{"formula": "Co_n (n = 2) on an α-cristobalite SiO₂(101) slab with 4.9 surface Si-H bonds per nm²", "xc": "r2SCAN+rVV10", "remark": "this method missed its lab check; reactions weren't searched for, so a lower one may exist", "relative energy of the surface-bond-cleaving geometry versus the lowest-lying intact geometry [eV]": -0.45}